Simulation summary

At the EAM (force field) level, Ti3MoCuNi (space group I4/mmm) shows a B0 of 132 GPa.
According to MACE-MPA-0 (machine-learned potential), YScPtPd (space group F-43m) has a lowest Γ-point phonon frequency excluding acoustic modes (imaginary reported as negative) of 54.94 1/cm.
At the r2SCAN+D3(BJ) level, BSCl (space group P21/m) shows a lowest Γ-point phonon frequency excluding acoustic modes (imaginary reported as negative) of 82.81 1/cm.
At the r²SCAN level, NbZrSnSe6 (space group R3) (remark: doubtful: it includes the strain energy of another functional's geometry) shows an enthalpy of formation of -0.93 eV/atom.
According to WC, NaLiZrF6 (space group P312) has a volume of 13.9 Å3/atom.
According to HSE, VMnAl2 (space group F-43m) (-1% uniaxial strain along [110]) has a calculated minimum direct band gap of 0.673 eV, a total energy per atom referenced to zero strain of 0.342 meV per atom and a uniaxial stress (tension positive) of -0.892 GPa.
At the HSE level, CsRbK2Au2Sb2 (space group Pm) (-1.5% biaxial strain in the (001) plane) shows a calculated minimum direct band gap of 1.577 eV.
According to HISS+SOC, In2SnSe4 (space group C2/m) has a calculated minimum direct band gap of 1.121 eV.